Calculated properties

Crystal  System  Theory  Remark  Total formation energy of the relaxed residual defects [eV]
silica  PKA on the Si sublattice, α-quartz structure, bonded to 4 O, 180-atom cell at 0 K, kicked about 3° off [11-20], 56° from pointing at a bonded neighbour, on a line that passes 0.3 Å from the Si atom 4.9 Å ahead, one trajectory after a recoil of 35.7 eV  HSE06 on r²SCAN geometries  not checked against measurements  7.24